Simulation summary

According to HSE06+D3, CS2 (carbon disulphide) (Cmce, #64) (under 1 GPa pressure) has a theoretical electronic band gap of 3.86 eV.
At the EAM (force field) level, Ta7Mo (I4/mmm, #139) shows a Hill shear modulus of 71.86 GPa, a polycrystalline Young's modulus (Hill) of 192.3 GPa, an elastic modulus C11 of 303.1 GPa, an elastic modulus C12 of 126.6 GPa, an elastic modulus C13 of 162.7 GPa and an elastic modulus C33 of 272.1 GPa.